Calculated properties

Task: estimate the r²SCAN result for Cu2Al3 in P-3m1.
Answer: bulk density of states at the Fermi energy 0.190 states/(eV atom)

Task: estimate the r²SCAN+rVV10 result for the reaction O-H* + Si3H8 → O-SiH2(SiH3)* + SiH4 (first ligand exchange) on α-cristobalite SiO2(101) surface with 4.9 single silanol groups/nm² (slab area 1.63 nm² per cell).
Answer: saddle-point distance R(H···Si) of the bond formed in the reaction 2.29 Å, saddle-point distance R(Si···O) of the bond formed in the reaction 1.85 Å, saddle-point distance R(O···H) of the bond broken in the reaction 1.01 Å, Si-Si distance at the transition state (a bond that the reaction breaks) 2.76 Å and lower limit on ν_i of the TS imaginary mode 202 cm^-1

Q: What does r²SCAN+rVV10 give for the reaction O(surface) + Br2(g) → 2 Br(surface) + 1/2 O2(g) on pristine rutile SnO2(110) after substitution of 2 Br for each of 4.7 O/nm² (1.29 nm^2 surface supercell) (remark: not checked against measurements; sensitive to the slab's thickness)?
A: The mean energy change of the reaction on going from zero to this coverage is -0.15 eV.

Q: What does HSE give for a zirconium-on-aluminum substitution neighboring a fluorine-on-oxygen substitution (Zr_{Al}–F_{O}) in α-Al2O3 (spin-1/2 center with charge -1 and roughly C1 symmetry)?
A: The total net spin on aluminum atoms is 0.14 electrons, the total net spin on fluorine atoms is 0.06 electrons, the total net spin on oxygen atoms is 0.20 electrons and the total net spin on zirconium atoms is 0.59 electrons.